Calculated properties

Task: estimate the DFT-PBEsol result for a Fe_i center in baddeleyite-type hafnium oxide (charge state +2, 2 unpaired electrons) (remark: sensitive to a small gap between the defect's levels).
Answer: on-site force constant of Fe (softest direction) 7.5 eV/Å², on-site force constant of Fe (intermediate direction) 30.7 eV/Å² and on-site force constant of Fe (stiffest direction) 34.3 eV/Å²